Calculations on LaCu2Ga2 (#129) with PET-OMat-S (machine-learned potential) (remark: without LO-TO splitting) yield a highest phonon wavenumber at q = 0 (without LO–TO splitting) of 208 cm⁻¹.

Calculations on Y2BiC2 (#139) with MACE-MPA-0 (machine-learned potential) (remark: without LO-TO splitting) yield a highest phonon wavenumber at q = 0 (without LO–TO splitting) of 508 cm⁻¹.

With PET-OMAD-S (machine-learned potential), we obtain for Ti3WCN2 (#44) (remark: without LO-TO splitting) a highest phonon wavenumber at q = 0 (without LO–TO splitting) of 687 cm⁻¹.

With SevenNet-l3i5 (machine-learned potential), we obtain for Ag2TlNbO4 (#121) (remark: without LO-TO splitting) a highest phonon wavenumber at q = 0 (without LO–TO splitting) of 728 cm⁻¹.

With DFT-PBEsol, we obtain for ordered Fe3Ga0.5In0.5 (#123) (remark: without LO-TO splitting) a highest phonon wavenumber at q = 0 (without LO–TO splitting) of 289 cm⁻¹.

With SevenNet-l3i5 (machine-learned potential), we obtain for MgInSnPb (P4mm) (remark: doubtful: it relaxed to a cell whose proportions differ from the given one's by over 8%; without LO-TO splitting) a highest phonon wavenumber at q = 0 (without LO–TO splitting) of 170 cm⁻¹.

Calculations on SrAl2ZrO6 (#155) with MACE-MPA-0 (machine-learned potential) (remark: without LO-TO splitting) yield a highest phonon wavenumber at q = 0 (without LO–TO splitting) of 766 cm⁻¹.

With PET-OMat-S (machine-learned potential), we obtain for TaMnAl2 (#123) (remark: without LO-TO splitting) a highest phonon wavenumber at q = 0 (without LO–TO splitting) of 317 cm⁻¹.

Calculations on PbSiO3 (#13) with DFT-r2SCAN (remark: without LO-TO splitting) yield a highest phonon wavenumber at q = 0 (without LO–TO splitting) of 1117 cm⁻¹.

With EAM (force field), we obtain for Ag6Co (#148) (remark: without LO-TO splitting) a highest phonon wavenumber at q = 0 (without LO–TO splitting) of 177 cm⁻¹.

With DFT-PBEsol, we obtain for La3Ru2Ga3 (#12) (remark: without LO-TO splitting) a highest phonon wavenumber at q = 0 (without LO–TO splitting) of 256 cm⁻¹.

Calculations on C2H4P4 (#9) with rVV10 (remark: without LO-TO splitting) yield a highest phonon wavenumber at q = 0 (without LO–TO splitting) of 3015 cm⁻¹.

Calculations on Ba2Mo2NO5 (#123) with MACE-MPA-0 (machine-learned potential) (remark: without LO-TO splitting) yield a highest phonon wavenumber at q = 0 (without LO–TO splitting) of 419 cm⁻¹.

Calculations on Sc5YGaN7 (#160) with PET-OMat-S (machine-learned potential) (remark: without LO-TO splitting) yield a highest phonon wavenumber at q = 0 (without LO–TO splitting) of 628 cm⁻¹.

Calculations on Cd3HgSeTe3 (#156) with Stillinger-Weber (force field) (remark: without LO-TO splitting) yield a highest phonon wavenumber at q = 0 (without LO–TO splitting) of 236 cm⁻¹.

Calculations on Sc5BiTe4 (#71) with DFT-PBEsol (remark: without LO-TO splitting) yield a highest phonon wavenumber at q = 0 (without LO–TO splitting) of 219 cm⁻¹.

With PET-OMat-S (machine-learned potential), we obtain for V3Cr5 (#229) (remark: without LO-TO splitting) a highest phonon wavenumber at q = 0 (without LO–TO splitting) of 325 cm⁻¹.

With DFT-PBEsol, we obtain for NbRuFeIn (#216) (remark: without LO-TO splitting) a highest phonon wavenumber at q = 0 (without LO–TO splitting) of 233 cm⁻¹.

With DFT-PBEsol, we obtain for CuPdSn6 (#148) (remark: without LO-TO splitting) a highest phonon wavenumber at q = 0 (without LO–TO splitting) of 203 cm⁻¹.

With DFT-PBEsol, we obtain for Ir2Rh4Al3Ge3 (#47) (remark: without LO-TO splitting) a highest phonon wavenumber at q = 0 (without LO–TO splitting) of 341 cm⁻¹.

Calculations on ReCoGe (P-62m) with PET-OMat-S (machine-learned potential) (remark: without LO-TO splitting) yield a highest phonon wavenumber at q = 0 (without LO–TO splitting) of 321 cm⁻¹.

Calculations on Zr2PdZn (#225) with DFT-PBEsol (remark: without LO-TO splitting) yield a highest phonon wavenumber at q = 0 (without LO–TO splitting) of 183 cm⁻¹.

Calculations on KGaS2 (#5) with PET-MAD-S 1.6 (machine-learned potential) (remark: without LO-TO splitting) yield a highest phonon wavenumber at q = 0 (without LO–TO splitting) of 399 cm⁻¹.

With DFT-PBEsol, we obtain for CsSbTe2 (#160) (remark: without LO-TO splitting) a highest phonon wavenumber at q = 0 (without LO–TO splitting) of 151 cm⁻¹.